Calculated properties

| compound | space group | system | method | remark | result |
|---|---|---|---|---|---|
| clean Si(001)-2×1 | - | band of the Si-H stretch of SiH2 bonded to C and Ge (2 modes per cell) at the reacting site after the step SiH3CH3(g) → SiH2CH3* + H* (at the two atoms of one dimer (bare Si and bare Ge)), 2.4 nm² cell | r²SCAN+rVV10 | the product may have lower forms | mean length of the stretching bonds 1.487 Å; Cartesian force constant between the bond's two atoms (along the bond) 16.4 eV/Å² |
| gas-phase dissociation LaCl3(OMe2)⁻ → LaCl3⁻ + Me2O | - | - | ωB97M-V//ωB97X-D3(BJ) | not checked against measurements | dissociation energy at 0 K 0.40 eV |
| TaCl3Br + Cl channel of gas-phase TaCl4Br dissociation | - | - | B2GP-PLYP-D3(BJ)//ωB97X-D3(BJ) | not checked against measurements | bond dissociation energy at 0 K 3.71 eV |
| gas-phase dissociation Ni(CO)(CNMe)⁺ → Ni(CO)⁺ + CNMe | - | CNMe: methyl isocyanide | ωB97M-V//ωB97X-D3(BJ) | not checked against measurements; unsure, as CCSD(T) disagrees; the double hybrid and the other functionals disagree | dissociation energy at 0 K 2.89 eV |
| bare Ru(0001) slab | - | reaction HfCp(NMe2)3 → C11H22HfN3* + H* (by C-H scission; HfCp(NMe2)3 = (cyclopentadienyl)tris(dimethylamido)hafnium) at a full inhibitor layer of trimethylamine (bound by NMe3 → C3H8N* + ½ H2; 3.2 per nm²), less one molecule per cell,, 1.57 nm² cell, gas at 10 Pa | transition-state theory on rev-vdW-DF2//r²SCAN+rVV10 | not checked against measurements; with estimated vibrations | Arrhenius activation energy of the reaction from the adsorbed state (250 °C) 0.35 eV; log10 of the rate constant of the reaction from the adsorbed state in s⁻¹ (250 °C) 5.0; log10 of the reverse rate constant in s⁻¹ (250 °C) 7.6; log10 of the reaction probability per collision (250 °C) -6.7 |
| zinc-blende GaSb | - | C-for-Sb substitution (C_{Sb}), charge -1 | PBEsol | the host's gap nearly or wholly closes in this functional | on-site force constant of C (in any direction) 12.2 eV/Å² |
| amorphous 1:3:2 indium-gallium-zinc oxide | - | O atom (bonded to 1 In and 2 Ga at 1.85 to 2.13 Å), defect-free, quenched sample 7 | r²SCAN with semicore states | such values missed their lab check; a learned potential made the glass | quadrupole coupling C_Q of ¹⁷O 5.52 MHz |
| Ge–H oxidation reaction between the germanium model cluster Ge(GeH3)2F-H and H2O2 in water | - | 3 further explicit waters, etchant at 1 mol/L, an alternative to the lowest path found, one-step oxidation | LC-ωPBE-D3(BJ)/SMD//B3LYP-D4 | this method missed its lab check; ωB97M-V's barriers for Ge and SiGe are far above those from measured etch rates | Gibbs energy barrier at 25 °C (largest rise from the reactants or any minimum reached first) 189.2 kJ/mol |
| AlN(10-10) + 6.5 F/nm² (adsorbed on the bare surface) | - | reaction F(g) → F(surface), 0.93 nm² cell | r²SCAN+rVV10 | not checked against measurements; a rebuilt layer, which a real surface needn't reach | mean reaction energy (from zero up to this coverage) -5.27 eV |
| amorphous Si3N4 with surface densities of 4.3 NH2 and 4.3 NH per nm² | - | reaction N-H* + Hf(OiPr)4 → N-Hf(OiPr)3* + iPrOH (Hf(OiPr)4 = tetraisopropoxohafnium) at a full inhibitor layer of acetic acid (bound by AcOH + NH2* → C2H3O2* + NH3; 4.3 per nm²), 1.16 nm² cell | optB88-vdW//r²SCAN+rVV10 | not checked against measurements; its edge-sharing tetrahedra may be unusually reactive; one patch of a glass that a learned potential made; the slab has a lower form | transition-state energy (relative to the separated reactants) 0.28 eV; shift of the transition-state energy by the inhibitor (inhibited less uninhibited surface, each at its best site) 1.55 eV; reaction energy (from the separated reactants to the adsorbed products) -0.10 eV; reaction energy (from the separated reactants to the separated products) 0.00 eV |
| gas-phase ion-pair formation e⁻ + ZrCl3(StBu) → ZrCl3⁻ + StBu⁺ (rearranged) + e⁻ | - | - | r²SCAN-D4//ωB97X-D3(BJ) | not checked against measurements; a ground state's spin is unsure | thermochemical threshold energy at 0 K 8.57 eV |
| amorphous 4:2:3 indium-gallium-zinc oxide | - | O atom (bonded to 1 Ga and 3 Zn at 1.97 to 2.11 Å), defect-free, quenched sample 5 | r2SCAN | such values missed their lab check; a learned potential made the glass | quadrupole coupling C_Q of ¹⁷O 4.35 MHz; field-gradient asymmetry η 0.21 |
| wurtzite AlN with Be on 12.5% of the cation sites and compensating vacancies on 4.17% of the N sites | - | stress-free, one quasi-random Al42Be6N46 cell | HSE06 on r²SCAN+rVV10 geometries | this method missed its lab check | theoretical band gap (counting any defect levels) 3.3 eV |
| initially adsorbate-free monoclinic ZrO2(-111) after uptake of 10.5 HCl per nm² | - | removal of one surface atom as ZrCl4(g), 1.33 nm² cell | RPBE//r²SCAN+rVV10 | not checked against measurements; a rebuilt layer, which a real surface needn't reach; an upper bound | removal energy (at the easiest site found, with any ligands taken from the surface) -0.23 eV |
| CHCHCHCHCHO(a) → CHCHCHCHCO(a) + H(a) on the Co(0001) facet | - | - | harmonic transition-state theory on optB88-vdW//rev-vdW-DF2 | the same calculation in rev-vdW-DF2 missed its lab check on barriers | log10 of the forward rate constant in s⁻¹ (200 °C) 10.7; log10 of the forward rate constant in s⁻¹ (300 °C) 11.1; log10 of the forward rate constant in s⁻¹ (400 °C) 11.4; log10 of the backward rate constant in s⁻¹ (300 °C, per site at unit coverages) 9.1 |
| Cl in place of one Ni atom 4.2 Å below the Al/Ni-terminated NiAl(110) surface | - | - | r²SCAN+rVV10 on rescaled rev-vdW-DF2 geometries | the same calculation in rev-vdW-DF2 missed its lab check on pure metals | substitution energy (Cl taken from gaseous HCl minus ½ H2, Ni returned to ferromagnetic solid Ni) 4.65 eV |
| hydroxylated α-cristobalite SiO2(101) with 4.9 single silanols per nm² | - | reaction O-HfCl3* + HCOOH → O-HfCl2(O2CH)* + HCl (co-reactant's ligand exchange; following O-H* + HfCl4 → O-HfCl3* + HCl; the grafted Hf is bonded to one O and one OH of the surface), 1.63 nm² cell | transition-state theory on ωB97M-V//r²SCAN+rVV10 | r2SCAN+rVV10 missed its lab check on barriers; the products lie above the transition state; the saddle may be that of another motion | log10 of the rate constant of crossing the barrier in s⁻¹ (from the adsorbed state, 400 °C) 5.9 |
| (001) SrTiO3/SrHfO3 perovskite SL | - | 1 and 1 cation planes in turn, stress-free, space group Pc, pseudocubic axes a ≤ b, single domain at 0 K and fixed strain | PBEsol | the same calculation in r2SCAN+rVV10 missed its lab check; the cell is polar, so this may be a frozen ferroelectric's response; its symmetry isn't settled; omits the quantum motion that keeps real SrTiO3 non-polar | permittivity between fields of ±1 MV/cm (normal to the layers) 48.9; polarization induced by 1 MV/cm (normal to the layers, in the stiffer sense) 4.21 μC/cm²; energy density stored at 1 MV/cm (normal to the layers, in the stiffer sense) 2.09 J/cm³; polarization induced by 1 MV/cm (normal to the layers, in the softer sense) 4.28 μC/cm²; energy density stored at 1 MV/cm (normal to the layers, in the softer sense) 2.14 J/cm³ |
| gas-phase ligand exchange Ir(acac)(CO)2 + AlCl3 → IrCl(CO)2 + Al(acac)Cl2 | - | acac: acetylacetonate | ωB97X-D3(BJ) | - | Ir-Cl distance (new bond in the first product) 2.23 Å; Ir-Cl Mayer bond order (new bond in the first product) 0.98; Hirshfeld charge on the Ir in the first product 0.11 e; Al-O distance (new bond in the second product) 1.80 Å; Al-O Mayer bond order (new bond in the second product) 1.56; Hirshfeld charge on the Al in the second product 0.47 e |
| cubic Ir | Fm-3m | in tension along [221], other stresses relaxed | PBEsol | the same calculation in r2SCAN missed its lab check; in r2SCAN an instability sets in before the peak | ideal tensile strength (first peak of the true stress) 36.7 GPa |
| an isolated pair of neutral He and Y atoms | - | lowest electronic state found, positive if the Y end is positive | scalar-relativistic r²SCAN | - | dipole moment (0.07 Å apart) 0.31 D; dipole moment (0.1 Å apart) 0.03 D; dipole moment (0.125 Å apart) -0.11 D; dipole moment (0.15 Å apart) 0.01 D; dipole moment (0.2 Å apart) -0.19 D; dipole moment (0.25 Å apart) -0.14 D |
| reaction Ir(Me-amd)(CO)2* → Ir(CO)2* + Me-amd* on Si-terminated IrSi(011) (axes b < a < c) | - | Me-amd: N,N'-dimethylacetamidinate | harmonic transition-state theory on optB88-vdW//rev-vdW-DF2 | the same calculation in rev-vdW-DF2 missed its lab check on barriers | log10 of the forward rate constant in s⁻¹ (200 °C) 10.3; log10 of the forward rate constant in s⁻¹ (300 °C) 10.7; log10 of the forward rate constant in s⁻¹ (400 °C) 11.0; log10 of the backward rate constant in s⁻¹ (300 °C, per site at unit coverages) 1.5; log10 of the reaction probability per collision from the gas (300 °C) 0.0 |
| zinc-blende GaP | F-43m | Al on Ga's site, neutral | r²SCAN + T-matrix and Boltzmann transport | this method missed its lab check | threshold defect concentration (lowering the lattice thermal conductivity at 300 K by 10%) 2.9e+19 cm⁻³; threshold defect concentration (lowering the lattice thermal conductivity at 300 K by 50%) 3.8e+20 cm⁻³ |
| w-GaN with Mg at 12.5% of the metal sites and charge-balancing vacancies at 4.17% of the N sites | - | stress-free, one quasi-random Ga42Mg6N46 cell | r²SCAN+rVV10 | this method missed its lab check | optical permittivity perpendicular to c 5.83; optical permittivity along c 5.94 |